First-principles data

- interstitial F in non-crystalline Ga-Zn oxide of metal ratio Ga:Zn = 5:1: DD-PBE0 (remark: a learned potential made the glass; not checked against measurements; a lower hop is often missed; one hop doesn't show how mobile it is) σ(Em,min) over sites, F single hop, q = -1 0.34 eV
- O-vacancy defect in a-In-Ga-Mg-O of metal composition In:Ga:Mg = 1:1:1 (atomic): DD-PBE0 (remark: a learned potential made the glass; not checked against measurements; in r2SCAN it would probably ionise first at most sites; a larger cell would probably lower r2SCAN's barrier at most sites) standard deviation over sites of the lowest single-hop vacancy migration barrier, charge 0 0.43 eV